First-principles data

Compound  Space group  Case  Theory  Energy of substitution [eV]
Ca3Pt2Rh2Ge4  C2/m  In substituting for Ge (3-fold site), 1 in 12  r2SCAN  0.67